First-principles data

With r²SCAN+D3(BJ), we obtain for 2H-tantalum diselenide (P6_3/mmc, No. 194) (+2.4% [1-100] uniaxial strain, lateral dimensions fixed) a mean distance to the nearest neighbour of 2.596 Å, a shortest distance from Se to its first shell of neighbours of 2.596 Å and a longest distance from Se to its first shell of neighbours of 2.614 Å.